PBEsol run on ordered PbSe0.4Te0.6 [C2/m, monoclinic], -1% equibiaxial strain in (001) (remark: doubtful) finished: hole effective mass mh* harmonically averaged over directions = 0.101 m_0